First-principles data

The neutral V_K defect in YKGeS4 [P2_1] (28-atom cell, chemical potentials of the pure elements) was studied in HSE (remark: doubtful: it includes the strain energy of another functional's geometry), where its formation energy E_f equals 4.49 eV. Within LDA, the neutral V_F defect in YSeF [P4/nmm] (24-atom cell, chemical potentials of the pure elements) (remark: doubtful: it includes the strain energy of another functional's geometry) is found to have a formation energy E_f of 6.27 eV. The neutral V_O defect (site 4 of 12) in Al5Ga5CdO16 [Cm] (27-atom cell, chemical potentials of the pure elements) was studied in r²SCAN, where its formation energy E_f equals 5.89 eV. The neutral Fe_Pt defect in Ni4PtFe3 [R-3m] (32-atom cell, chemical potentials of the pure elements) was studied in N12 (remark: doubtful: it includes the strain energy of another functional's geometry), where its formation energy E_f equals 0.80 eV. The neutral H_i defect in AlPt3Ca2Ge4 [P-4m2] (30-atom cell, chemical potentials of the pure elements) was studied in GGA-PBEsol, where its formation energy E_f equals 0.20 eV. Within r2SCAN-L, the neutral Co_Ni defect (next to 8 Al, 2 Co and 4 Rh) in Al7Ni3CoRh3 [P1] (28-atom cell, chemical potentials of the pure elements) (remark: doubtful: it includes the strain energy of another functional's geometry) is found to have a formation energy E_f of -0.01 eV. Within r2SCAN+D3(BJ), the neutral V_Au defect (site 2 of 2) in AuScO3 [Cmmm] (30-atom cell, chemical potentials of the pure elements) is found to have a formation energy E_f of 4.26 eV. Within GGA-PBEsol, the neutral V_Ru defect in Zn9CuRu2 [P4/mmm] (48-atom cell, chemical potentials of the pure elements) is found to have a formation energy E_f of 0.70 eV.